LaP2Rh2 in P4/nmm by r2SCAN => CIE L* 72, redness (a*) 5, b* value 4, chroma C* 6
Ta5W4Mn in P4/mmm by r2SCAN (remark: metallic, and in good metals electrons carry most of the heat) => Pugh's ratio B/G 2.87, longitudinal elastic wave velocity (vl) 4.67 km/s, transverse speed of sound 2.28 km/s, average sound velocity 2.56 km/s, Debye temperature θD 300 K, theoretical minimum κL 0.80 W m⁻¹ K⁻¹
AuMg8Sn2 in Immm by r2SCAN => average volume of magnesium atoms by Bader partitioning 8.6 Å^3, average volume of gold atoms by Bader partitioning 59.1 Å^3, average volume of tin atoms by Bader partitioning 56.5 Å^3
Co2Ni7Pt2 in C2/m by r2SCAN => local magnetic moment on Co 2.05 μ_B, local magnetic moment on Pt 0.33 μ_B
NaO8Sb2Ta in Cmmm by r²SCAN shifted to the HSE06 gap => energy at which direct absorption first reaches 1 per micrometre 4.10 eV, calculated offset of the absorption onset above the band gap 0.66 eV, energy at which direct absorption first reaches 10 per micrometre 5.05 eV, direct optical absorption coefficient α at λ = 589 nm 0.00 per μm, ideal solar cell efficiency for a 0.5 μm thick absorber with direct absorption only 0.1 %
FeK3O12S3 in R-3 by r²SCAN+U => formation energy per atom -1.9 eV per atom
Mg3Pd in P63cm by r2SCAN => Vzz(Pd) -1.73 ×10²¹ V/m², Pd-site field-gradient asymmetry parameter 0.60, absolute value of the nuclear quadrupole coupling constant of palladium 27.5 MHz, highest-frequency Pd NQR line 7.78 MHz
Cs3LiU2Se6 in C2/m by HSE06 => calculated bandgap 2.1 eV